{"formula": "BaLa8Co4", "sg": "I4/m", "xc": "DFT (r2SCAN)", "ratio of the two largest principal plasma energies (smaller/larger)": 0.67, "integrated solar absorptance A_sol of an optically flat surface [%]": 39, "light transmittance τ_v of a layer of thickness 10 nm under daylight illumination [%]": 24, "−Re(ε)/Im(ε) at a wavelength of 633 nm": 0.24, "optical reflectivity at a wavelength of 633 nm [%]": 59, "absolute reflectance anisotropy between polarizations at 633 nm [points]": 7}
{"formula": "tetragonal HfTaN", "sg": "#129", "xc": "DFT (r2SCAN)", "ratio of the two largest principal plasma energies (smaller/larger)": 1, "integrated solar absorptance A_sol of an optically flat surface [%]": 42, "light transmittance τ_v of a layer of thickness 200 nm under daylight illumination [%]": 0.00, "−Re(ε)/Im(ε) at a wavelength of 555 nm": 0.35, "optical reflectivity at a wavelength of 555 nm [%]": 53, "absolute reflectance anisotropy between polarizations at 555 nm [points]": 6}
{"formula": "1T-niobium(IV) telluride", "xc": "r²SCAN+rVV10", "ratio of the two largest principal plasma energies (smaller/larger)": 1, "integrated solar absorptance A_sol of an optically flat surface [%]": 56, "light transmittance τ_v of a layer of thickness 10 nm under daylight illumination [%]": 49, "−Re(ε)/Im(ε) at a wavelength of 633 nm": 0.00, "optical reflectivity at a wavelength of 633 nm [%]": 40, "absolute reflectance anisotropy between polarizations at 633 nm [points]": 13}
{"formula": "cubic ZrW3N4", "sg": "#221", "xc": "DFT (r2SCAN)", "ratio of the two largest principal plasma energies (smaller/larger)": 1, "integrated solar absorptance A_sol of an optically flat surface [%]": 17, "light transmittance τ_v of a layer of thickness 10 nm under daylight illumination [%]": 29, "−Re(ε)/Im(ε) at a wavelength of 633 nm": 2.18, "optical reflectivity at a wavelength of 633 nm [%]": 84, "absolute reflectance anisotropy between polarizations at 633 nm [points]": 0}